When the reaction CHNH* → CH* + NH* on Si-terminated MnP-type RhSi(011) (axes b < a < c) is calculated with harmonic transition-state theory on rev-vdW-DF2 (remark: this method missed its lab check on barriers), the log10 of the forward rate constant in s⁻¹ (200 °C) is -5.4, the log10 of the forward rate constant in s⁻¹ (300 °C) is -2.2, the log10 of the forward rate constant in s⁻¹ (400 °C) is 0.1 and the log10 of the backward rate constant in s⁻¹ (300 °C, per site at unit coverages) is 8.6.